Compound	System	Method	Remark	IR intensity per cell with the field normal to the surface [km/mol]
hydroxylated α-cristobalite SiO2(101) (single silanols, 4.9 OH/nm²)	band of the Hf-Cl stretch of Cl bonded to Hf (the lower in wavenumber of 2 such; one mode per cell) at the reacting site after the step Si-O-H* + HfCl4 → Si-O-HfCl3* + HCl (earlier: SiCl4 binds at O-H and loses Cl as HCl, then H2O replaces the grafted group's Cl with OH, releasing HCl (three times)), 1.6 nm² cell	rev-vdW-DF2	not checked against measurements; the product may have lower forms; less sure, as it couples to atoms that were held	0.1